DFT results

The initial uptake of bis(ethylcyclopentadienyl)ruthenium after the inhibitor 3-hexyne (100 Pa; a layer with a one-molecule gap in each cell wherever it stays) on bare W(110) versus methylated amorphous SiO2 (a model of SiOCH), with 2.8 Si-CH3 and 1.4 OH per nm² (precursor pressure of 10 Pa) was studied in transition-state theory on r2SCAN+rVV10 (no better than guessing on published processes) (remark: this method missed its lab check on sticking probabilities; first steps on ideal surfaces, not a film's selectivity; one patch of a glass that a learned potential made; the limits are for a further step that takes 1 s or no time; the slab may have a lower form; this approach missed its lab check on selectivity; uptake on SiOCH may be too high; uptake on W(110) may be too low), where its minimum log10 ratio of the uptake rate on W(110) to that on SiOCH at 150 °C equals 14.0 and its upper bound on log10 of the uptake-rate ratio, W(110) to SiOCH, at 150 °C equals 17.9.